Calculated properties

pristine (100) surface of TiN, reaction Ru(tmm)(CO)3 → Ru(tmm)(CO)2* + CO* (Ru(tmm)(CO)3 = tricarbonyl(trimethylenemethane)ruthenium) at a full inhibitor layer of CF3C2H4SH (bound by CF3C2H4SH → C3H4SF3* + ½ H2; 5.6 per nm²), less one molecule per cell,, 1.78 nm² surface unit cell, gas-phase pressure of 10 Pa by transition-state theory on optB88-vdW//r²SCAN+rVV10 (remark: not checked against measurements; a structure isn't fully relaxed; from a constrained structure, not a true saddle; with estimated vibrations) -> log10 of the reaction probability per collision (250 °C) -30.6